DFT results

We ran DFT (LDA) on Ga2Al3PSb4 in R3m and found that its volume is 26.6 Å³ per atom.